First-principles data

[optPBE-vdW] hexagonal Ca2PtAuP2 (P-6m2): density of states within about 0.2 eV of the Fermi level = 0.315 states/eV per atom, shear modulus (Hill average) = 33.85 GPa, Young's modulus (Hill average) = 88.89 GPa, elastic constant C11 = 166.0 GPa, elastic constant C12 = 99.11 GPa, elastic constant C13 = 35.47 GPa
[DFT-PBEsol] rhombohedral Ti3MoCN3 (R3m): density = 6.382 g/cm³, mean distance to the nearest neighbour = 2.101 Å, lattice constant a = 2.992 Å, lattice constant c = 29.57 Å, mean distance from the Mo site to its 6 nearest neighbours = 2.166 Å
[DFT-PBEsol] tetragonal ordered PbS0.5Te0.5 (I-42d): volume = 40.3 Å³/atom
[rVV10] InSbS2Se (P21/m): volume = 27.3 Å³/atom
[DFT-PBEsol] orthorhombic ZnPt2In (Cmcm): volume = 15.7 Å³/atom
[evGW@r2SCAN] TiPdPtTe3Se3 (R3): computed band gap = 0.61 eV
[DFT-r2SCAN] tetragonal ordered Cs0.5Na0.5HI2 (I422): formation energy = -0.88 eV/atom
[r2SCAN+rVV10] V5Ni (P2/m), +1.5% biaxial strain in the (001) plane: volume = 12.8 Å³/atom
[B3PW91] K3Nb2BiO9 (P-3m1): computed band gap = 3.09 eV
[PET-OMAD-S (machine-learned potential)] trigonal InGaAlN3 (P3m1), +1% uniaxial strain along [0001]: volume = 12.5 Å³/atom
[DFT-HSE06] Cu3Ti (Fm-3m) (remark: without LO-TO splitting): highest zone-center phonon = 267 cm-1
[DFT-HSE06] SrNiSi (P4/nmm): elastic constant C33 = 36.06 GPa, elastic constant C44 = 16.29 GPa, Poisson's ratio (Hill average) = 0.205, longitudinal speed of sound in a polycrystal = 3.799 km/s, transverse speed of sound in a polycrystal = 2.314 km/s, elastic Debye temperature = 265.5 K
[vdW-DF3-opt1] YGaI4 (C2/m): lowest optical phonon at the zone centre (negative if imaginary) = 34.19 cm⁻¹
[DFT-r2SCAN] CsScO2 (R-3m): hole mass (harmonic mean over directions) = 1.113 m_e
[DFT-PBEsol] trigonal ordered MgSe0.5Te0.5 (P3m1): computed smallest direct gap = 1.703 eV
[PET-OMAD-S (machine-learned potential)] orthorhombic nickel monoboride (Pnma): bulk modulus = 271 GPa
[MACE-MPA-0 (machine-learned potential)] rhombohedral Ag2ZrTeO6 (R3): lowest optical phonon at the zone centre (negative if imaginary) = 55.94 cm⁻¹
[DFT-r2SCAN] cubic BaLu2O4 (Fd-3m): formation energy = -3.54 eV/atom
[LAK] tetragonal Ti2Rh (I4/mmm), -2.4% biaxial strain in the (001) plane (remark: doubtful: the average over energy may be far from the value at the Fermi level itself, and can even change the other way): density of states within about 0.2 eV of the Fermi level = 0.430 states/eV per atom
[DFT-r2SCAN] trigonal LiZrSe2 (P-3m1), +1.5% uniaxial strain along [0001], other dimensions held: mean distance to the nearest neighbour = 2.740 Å, shortest distance from Li to its first shell of neighbours = 2.753 Å, longest distance from Li to its first shell of neighbours = 2.753 Å
[HISS] cubic RuCo2Ga (Fm-3m): magnetic moment = 1.43 μB/atom
[PET-OMAD-S (machine-learned potential)] tetragonal Ca2HgNBi (P4/mmm): bulk modulus = 61 GPa
[AM05] tetragonal ScPt2In (I-4m2): density of states within about 0.2 eV of the Fermi level = 0.345 states/eV per atom, mean Fermi velocity = 6.228 10⁵ m/s
[DFT-r2SCAN] rhombohedral Mg3Ti2 (R-3m), on the lattice of Mg3Hf2: mean distance to the nearest neighbour = 3.036 Å, mean distance from the Ti site to its 12 nearest neighbours = 3.095 Å
[PBEsol+DMFT] tetragonal Ba2SrRuO6 (I4/m), -1.5% biaxial strain in the (001) plane (remark: not the ground state): largest lasting moment of a d shell in the paramagnet = 1.464 μB, largest instantaneous moment of a d shell = 2.106 μB, mass enhancement of the quasiparticles = 2.363
[DFT-r2SCAN] FeSi-type PtAl, +3.6% uniaxial strain along [111]: lowest optical phonon at the zone centre (negative if imaginary) = 92.23 cm⁻¹
[DFT-r2SCAN] orthorhombic Sc2NiAs (Amm2), -2% biaxial strain in the (001) plane: volume = 17.2 Å³/atom
[DFT-PBEsol] orthorhombic ordered AlP0.8Sb0.2 (Imm2) (remark: without LO-TO splitting): highest zone-center phonon = 437 cm-1
[SCAN] orthorhombic CuGeNO (Pmmn): computed smallest direct gap = 0.319 eV
[PET-MAD-S 1.6 (machine-learned potential)] rhombohedral tantalum monosulfide (R-3m): volume = 15.7 Å³/atom
[PET-OMat-S (machine-learned potential)] rhombohedral HfPtS2 (R-3m): formation energy = -0.86 eV/atom
[DFT-PBEsol] tetragonal gallium orthoniobate (I-4): bulk modulus = 53 GPa